DFT results

When the (010) surface of Al6As4SbP (space group Cm) (12.3 Å film) is calculated with PBEsol+D3(BJ), the electron affinity χ is 4.39 eV.
When Sn_Se⁰ in a sheet of Sn2SeS3 (supercell of 36 atoms) is calculated with HSE06@PBE (remark: doubtful), the electron affinity χ is 4.79 eV.
We ran rev-vdW-DF2 on Bi_Sb (site 2 of 2) in a sheet of GeSb2Se4 (1-in-8 replacement) (remark: doubtful) and found that its electron affinity χ is 5.79 eV.
When the tetragonal RbTlO(100) surface (space group P4/nmm, No. 129) (12.7 Å thin film) is calculated with HSE06@PBE, the electron affinity χ is 3.02 eV.
When the rhombohedral GaAl3AsSb3(11-20) surface (space group R3m, No. 160) (4.3 Å thin film) is calculated with DFT-PBE, the electron affinity χ is 3.68 eV.
When the (110) surface of chalcopyrite ZnSiP2 (space group I-42d) (5.7 Å film) is calculated with HSE06@PBE, the electron affinity χ is 5.02 eV.
When the rhombohedral InGaSbBi(11-20) surface (space group R3m, No. 160) (9.1 Å thin film) is calculated with WC, the electron affinity χ is 3.94 eV.
We ran DFT (LDA) on the rhombohedral Al2CTe(11-20) surface (space group R3m, No. 160) (7.3 Å thin film) and found that its electron affinity χ is 4.12 eV.
We ran DFT-r2SCAN on the half-Heusler NbRuSb(110) surface (space group F-43m, No. 216) (10.9 Å thin film) and found that its electron affinity χ is 4.15 eV.
When the rock salt sodium hydride(110) surface (5.1 Å thin film) is calculated with revPBE+D3, the electron affinity χ is 1.82 eV.
When the wurtzite carborundum(10-10) surface (H-capped slab of thickness 5.3 Å) is calculated with DFT-PBEsol, the electron affinity χ is 1.70 eV.
When the (100) surface of In3P2As (space group I-4m2) (8.5 Å film) is calculated with HSE03, the electron affinity χ is 3.85 eV.